- polar orthorhombic (Pca21) Hf<sub>0.5</sub>Zr<sub>0.5</sub>O<sub>2</sub> with Y on 6.25% of the cation sites and compensating vacancies on 1.56% of the O sites, Hf<sub>15</sub>Zr<sub>15</sub>Y<sub>2</sub>O<sub>63</sub> SQS (one configuration), (111) film strained biaxially by +1%, collective polarization reversal, anions crossing the cation planes, Pbcm-mediated: r²SCAN+rVV10 volume per cation site (at the transition state) 33.71 Å³, computed band gap (at the transition state) 3.91 eV
- aqueous [Al(C2H7O7P2)(H2O)4]²⁺, octahedral, singlet, ligand bound by 2 phosphoryl O, protonated at alcohol O and phosphoryl O ×3; ligand, in any protonation state: 1-hydroxyethane-1,1-diphosphonate: B3LYP-D4/C-PCM with no outer waters highest harmonic wavenumber 3807 cm-1
- zinc-blende gallium phosphide, C interstitial, ground-state configuration along the migration path: DFT-HSE06 (remark: not checked against measurements) relaxation volume (charge 0) 9.3 Å³
- titanium [P6<sub>3</sub>/mmc, #194], pure shear stress on the (0001) plane in the [1-100] direction: DFT-PBEsol (remark: not checked against measurements; in r2SCAN the structure is unstable, or nearly so, even before it's strained; sensitive to the electronic smearing; earlier instabilities weren't tested) engineering shear strain at the peak stress 17.5 %
- beta-molybdenum diboride [R-3m, #166]: RPBE//rev-vdW-DF2 (remark: not checked against measurements) energy of formation -0.44 eV per atom [observed: MoB2 (hexagonal, P6/mmm): formation enthalpy = -96.2 kJ/mol (298 K)]
- reaction RuO(chd)* → Ru(chd)* + O* on Ru(0001), chd: 1,3-cyclohexadiene: optB88-vdW//rev-vdW-DF2 (remark: this method puts whole depositions too far uphill) reaction energy (each species adsorbed separately) -0.29 eV
- MoSi2-type Zr2Pd [I4/mmm], r2SCAN structure: DFT-PBEsol mean Fermi velocity 5.16 ×10⁵ m/s
- hydroxylated α-Al2O3(0001), with 15.3 bridging OH per nm², band of the O-H stretch of hydrogen-bonded OH bonded to two Al (mixed with the O-H stretch of weakly hydrogen-bonded OH bonded to two Al; the highest in wavenumber of 3 such; one mode per cell) at the reacting site after the step O-H* + SiMe3Cl → O-SiMe3* + HCl, 1.4 nm² cell: DFT-PBEsol (remark: the product may have lower forms) mean length of the stretching bonds 0.972 Å